Simulation summary

pristine iridium (111) substrate, surface Ir atom (bonded to 9 Ir, and to N of the adsorbate; 0.2 Å above the adsorbate-free surface's top heavy atom; one of 2 alike) beside intact adsorbed Zr(NEtMe)4, adsorbate coverage of 0.63 per nm² / r2SCAN ΔSCF on r2SCAN+rVV10 geometries (remark: its lab check passed, but had no case like this) / Ir 4f7/2 core-level binding energy relative to EF (calibrated against one experimental peak): 60.69 eV / ΔBE(Ir 4f7/2) vs. the substrate peak: -0.11 eV / initial-state component of the Ir 4f7/2 binding energy shift with respect to the substrate line: -0.24 eV / core-hole screening contribution to the Ir 4f7/2 BE shift relative to the substrate signal: 0.13 eV